Calculated properties

K on Mo's site in amorphous MoN, mean over sites by r2SCAN (remark: not checked against measurements; a learned potential made the glass; other atoms move most in some hops; some hops don't start from their lowest state; only 1 site gave a value; sites were chosen for an easy hop of the host's atom) => vacancy-mediated migration barrier into an adjacent Mo vacancy 0.48 eV